{"formula": "zinc-blende Si₀.₅Ge₀.₅", "case": "S incorporated on the Si sublattice (S_{Si}), an ordered alloy, charge +1, spin 1/2, about Td symmetry, nucleus: Ge with 4 Si at 2.40 Å, 7.75 Å from the atom with the most spin, mean of 12 alike", "xc": "PBEsol on HSE06 geometries", "remark": "the isotropic part lacks core polarization", "isotropic ⁷³Ge hyperfine constant [MHz]": -2.21, "anisotropic ⁷³Ge hyperfine coupling constant b (A∥ = a + 2b) [MHz]": -0.10}
{"formula": "V2AlC", "sg": "P63/mmc", "case": "Sb migration by the interstitial mechanism", "xc": "optB86b-vdW on r2SCAN geometries", "remark": "not checked against measurements", "migration barrier within the (001) plane [eV]": 1.52, "upper bound on the migration barrier for three-dimensional diffusion [eV]": 7.43, "highest saddle-point energy along the Sb diffusion path relative to bulk Sb [eV]": 5.62, "ΔE (true interstitial − most stable form, on a host atom's site) [eV]": 1.49, "direct interstitial hopping barrier (no intermediate substitutional configuration) [eV]": 5.36}
{"formula": "α-cristobalite SiO2(101) with 4.9 single silanols per nm²", "case": "band of the symmetric C-H stretch of CH3 bonded to Si (3 modes per cell) at the reacting site before the step O-SiMe3* + AlMe3 → O-AlMe2* + SiMe4 (earlier: SiMe3(NMe2) binds at O-H and loses NMe2 as HNMe2), 1.6 nm² cell", "xc": "DFT-PBEsol", "remark": "not checked against measurements", "IR intensity per cell with the field normal to the surface [km/mol]": 1.6}
{"formula": "hexagonal La₂O₃", "case": "Si incorporated on the La sublattice (Si_{La}), charge +1, nearly C3v symmetry", "xc": "PBEsol at r2SCAN's lattice", "average distance between the defect Si atom and 4 neighboring O atoms [angstrom]": 1.668}
{"formula": "gaseous Mn(O2CH)2", "case": "name: bis(formato)manganese", "xc": "binary-encounter-Bethe (BEB) theory on G0W0 levels//ωB97X-D3(BJ)", "remark": "not checked against measurements", "electron-impact ionisation rate coefficient for Maxwellian electrons at kT = 2 eV [m³/s]": 1.5e-16, "electron-impact ionisation rate coefficient for Maxwellian electrons at kT = 3 eV [m³/s]": 1.5e-15, "electron-impact ionisation rate coefficient for Maxwellian electrons at kT = 5 eV [m³/s]": 1.2e-14, "electron-impact ionisation rate coefficient for Maxwellian electrons at kT = 10 eV [m³/s]": 7.3e-14}
{"formula": "RuCl₂(CO)₃(a) → RuCl(CO)₃(a) + Cl(a) on the Ru(0001) surface with a preadsorbed zinc density of 15.7 atoms/nm²", "case": "1.02 nm² cell", "xc": "r2SCAN+rVV10//rev-vdW-DF2", "remark": "the same calculation in rev-vdW-DF2 missed its lab check on clean surfaces' barriers; it may split as it lands", "transition-state energy relative to the adsorbed reactant [eV]": 0.03}
{"formula": "heavily antimony-doped 4H-SiC (P6_3mc) with 0.781% carbon-site substitution (3.8×10²⁰ cm⁻³)", "case": "periodic array of neutral dopants, site beside 4 Si (hexagonal), at the undoped r2SCAN lattice, site symmetry 3m, no spin-orbit coupling", "xc": "DFT (r2SCAN)", "remark": "the same calculation in HSE06 missed its lab check; another form is close in energy, and other methods may prefer it", "calculated change in Eg on adding as many electrons to the undoped host in jellium [eV]": -0.003, "m*_opt (undoped host + jellium, same electron concentration) [m₀]": 0.407, "unscreened plasma frequency of the undoped host with the same number of electrons in a jellium background [eV]": 1.13}
{"formula": "heavily zinc-doped 4H-SiC (P6_3mc) with 1.56% silicon-site substitution (7.6×10²⁰ cm⁻³)", "case": "periodic array of neutral dopants, site beside 4 C (hexagonal), at the undoped r2SCAN lattice, site symmetry 3m, no spin-orbit coupling", "xc": "TASK on r2SCAN geometries", "remark": "not checked against measurements; another form is close in energy, and other methods may prefer it", "magnetic moment per impurity atom [μB]": 1.98, "local magnetic moment of Zn [μB]": 0.17, "moment carried by the atoms neighbouring zinc [μB]": 0.65}
{"formula": "amorphous GeS₂ network", "case": "reaction S-S + NH3 → S-NH2 + H-S of one molecule with one S-S bond, at one 2.06 Å bond picked as typical, with the attacked S bonded to 1 S and 1 Ge, and the leaving S to 1 S and 1 Ge at an angle of 94° to the bond, in the product", "xc": "r2SCAN+rVV10", "remark": "a learned potential made the glass", "Bader charge on S at the site of attack [e]": 0.06, "partial charge (Bader) on the leaving S [e]": -0.34, "Bader charge of the nitrogen from the molecule [e]": -1.22, "net atomic charge of the transferred H from Bader analysis [e]": 0.01}
{"formula": "BaZrO₃ (perovskite, 8 f.u.) with Ga-for-Zr substitution (×1) and interstitial H (×1)", "case": "lowest arrangement found, stress-free, space group Pm, pseudocubic axes a ≤ b ≤ c, single domain at 0 K and fixed strain", "xc": "r2SCAN+rVV10 with PBEsol's Born charges and ε∞", "remark": "not checked against measurements; its symmetry isn't settled", "ΔD/(ε0 ΔE) along c between E = ±1 MV/cm": 44.2, "change in c-axis polarization on applying 1 MV/cm along c with the stiffer polarity [μC/cm²]": 3.79, "Wst at 1 MV/cm (along c, stiffer sense) [J/cm³]": 1.87, "field-induced polarisation along c at 1 MV/cm, softer sense [μC/cm²]": 3.86, "stored energy density W at E = 1 MV/cm (E ∥ c, softer sense) [J/cm³]": 1.93}
{"formula": "zinc-blende ZnS", "case": "P incorporated on the S sublattice (P_{S}), net spin 0 μB at charge +1 and 1 μB at charge 0", "xc": "hybrid DFT (HSE06)", "remark": "one vibration describes it poorly; from an extrapolated curve; such values missed their lab check", "Huang–Rhys S of the final charge state +1 after a vertical transition at the geometry of charge state 0": 25}
{"formula": "interstitial hydrogen in amorphous indium tin zinc oxide (In:Sn:Zn = 4:1:1)", "case": "150-atom sample no. 5", "xc": "r2SCAN + transition-state theory", "remark": "a learned potential made the glass; the activation energy is too high, to judge by measurements on In-Ga-Zn oxides", "activation energy of the defect diffusion coefficient, charge +1, 100–400 °C [eV]": 1.21, "log10 of the diffusion pre-exponential factor D0 in cm²/s, charge state +1, 100 to 400 °C": -1.4}
{"formula": "CaF₂ bulk phase", "sg": "Fm-3m", "case": "etch reaction CaF2(s) + 2 pyridine(g) → CaF2(py)2(g) (py = pyridine)", "xc": "HSE06-D3(BJ)//r2SCAN+rVV10", "remark": "only r2SCAN+rVV10 has a lab check's verdict", "ΔE_overall per atom removed [eV]": 2.53}
{"formula": "freestanding (101)-oriented Hf₀.₅Zr₀.₅O₂ thin film 8 cation layers thick, cut from the ferroelectric orthorhombic Pca2_1 phase", "case": "polar axis c, Hf and Zr in alternate planes, with 1 HF taken up on each face per 37 Å² cell", "xc": "r2SCAN+rVV10", "remark": "not checked against measurements", "E(parent bulk) − E(monoclinic P21/c bulk) [meV per cation]": 38.7}
{"formula": "one Ag atom dissolved in the fluorosilicate dielectric (SiOF) with 7% F", "case": "charge -1, Fermi level at mid-gap, mean over cells' lowest sites", "xc": "HSE06 on r2SCAN geometries", "remark": "not checked against measurements; the glass is a bond-switching model", "solution energy relative to a free Ag atom [eV]": 2.74}
{"formula": "van der Waals bilayer of MoSSe in AbA BcB registry with the S sides of its two S-Mo-Se layers facing each other", "case": "at -4% biaxial strain, sites lettered from the bottom, anions in capitals", "xc": "rev-vdW-DF2", "remark": "not checked against measurements", "valence-band maximum (VBM) vs. vacuum above the slab [eV]": -5.149, "E_CBM − E_vac (top side) [eV]": -4.035}
{"formula": "VN (vanadium nitride)", "sg": "#187", "case": "one F atom captured by the V monovacancy, F next to 2 V and 4 N", "xc": "DFT (r2SCAN)", "q_Bader(F) [e]": -0.64, "QTAIM atomic basin volume of F [Å3]": 7.6}
{"formula": "Ge4Se3S", "sg": "P-1", "case": "Ti on Ge's site, an ordered alloy, on the 2i site with 1 S + 2 Se neighbours at a mean 2.53 Å", "xc": "r2SCAN+rVV10", "Q_Bader(Ti), q = +1 [e]": 1.57, "Q_Bader(Ti), q = 0 [e]": 1.39, "Q_Bader(Ti), q = -1 [e]": 1.29}
{"formula": "substitutional Nb at the Mo site 2.3 Å below the Mo/Si-terminated (110) surface of tetragonal MoSi₂", "xc": "rev-vdW-DF2", "remark": "this method missed its lab check on pure metals", "substitution energy E_sub (Nb on the Mo site, elemental solid reference states) [eV]": 0.16, "energy of segregation from the corresponding site 4.6 Å deep to this site (negative if favorable) [eV]": -0.01}
{"formula": "the gas-phase addition MoOCl4 + HCOOH → Mo(HCOO)(OH)Cl4", "xc": "ωB97X-D3(BJ)", "remark": "a species has a lower, rearranged form", "separation in the product of the hydrogen and oxygen atoms whose bond was cleaved [angstrom]": 6.19, "MBO of the broken H–O bond in the product": 0.00, "length of the newly formed Mo–O bond in the product [angstrom]": 1.84, "Mayer bond order between the newly bonded Mo and O atoms in the product": 1.09, "length of the newly formed H–O bond in the product [angstrom]": 0.97, "Mayer bond order between the newly bonded H and O atoms in the product": 0.92}
{"formula": "vacuum-separated Hf₀.₅Zr₀.₅O₂ (101) slab containing 6 cation planes and constructed from the tetragonal structure (space group P42/nmc)", "case": "indexed on a 3.6 × 3.6 × 5.2 Å cell, Hf and Zr in alternate planes, bare, doped with 2 Dy for Hf and 1 O vacancy per 45 Å² cell, dopants in the outermost cation layer", "xc": "one-shot HSE06 on r2SCAN+rVV10 orbitals and geometries", "remark": "the same calculation in r2SCAN+rVV10 missed its lab check; the doped film is only metastable; the doped film is only metastable with the dopants in the middle; includes a rearrangement of a face with the dopants in the middle", "E_seg of Dy from mid-film, negative = favorable [eV per Dy]": -0.606}
{"formula": "CH₃C adsorbed on Al/Ru-terminated RuAl(110)", "case": "1.01 nm² cell", "xc": "optB88-vdW//rev-vdW-DF2", "remark": "not checked against measurements; a forced packing, past saturation; lies above a mixture of thinner and denser layers in rev-vdW-DF2", "average formation energy per adsorbate with respect to CH₄ and H₂ gases, 10.9 adsorbates/nm² [eV]": 2.20}
{"formula": "InSb:N (F-43m, N_N = 2.3×10²⁰ cm⁻³, 1.56% of Sb sites)", "case": "periodic array of neutral dopants, at the undoped r2SCAN+rVV10 lattice, no spin-orbit coupling", "xc": "LAK on r2SCAN geometries", "remark": "the same calculation in HSE06 missed its lab check; the doped cell's gap is inverted; the doped cell is a semimetal", "calculated doping-induced band gap change between the host-like band edges [eV]": -0.420}
{"formula": "gaseous SeO(OH)2", "case": "name: dihydroxooxoselenium", "xc": "G0W0@ωB97X-D3(BJ)//ωB97X-D3(BJ)", "EB of occupied level 7 (numbered from the HOMO, degenerate levels grouped) [eV]": 15.8, "EB of occupied level 8 (numbered from the HOMO, degenerate levels grouped) [eV]": 17.2, "EB of occupied level 9 (numbered from the HOMO, degenerate levels grouped) [eV]": 18.4}